DFT results

compound	space group	system	measured	functional	remark	calculated energy band gap [eV]
rhombohedral AgCN (silver cyanide)	#160	biaxially strained by -1% in the (11-20) plane	-	GW (G0W0 from PBEsol)	-	5.49
orthorhombic KUCuTe3	#63	-	-	HSE	doubtful	1.48
tetragonal Ru5Mo3	#123	-	-	HSE	-	0.00
rhombohedral Zr4VB3N2	#166	lattice fixed to that of Zr4VC3N2	-	PBEsol+DMFT	-	0.00
trigonal InSiS3	#162	+1% strain applied along the [1-100] axis	-	r²SCAN+D3(BJ)	-	1.63
cubic MgLa3Ru	#221	under biaxial strain of +1% in the (001) plane, other dimensions fixed	-	HSE	-	0.00
TeSe	P1	-0.5% uniaxial strain along [100]	unstrained Se0.5Te0.5 (alloy, P3121): optical gap 0.75 eV (approximate, nominal composition, optical absorption)	PBEsol+D3(BJ)	-	0.70
orthorhombic LiCaCl3	#36	+3.38% shear deformation between [001] and [010]	-	r²SCAN+D3(BJ)	-	6.10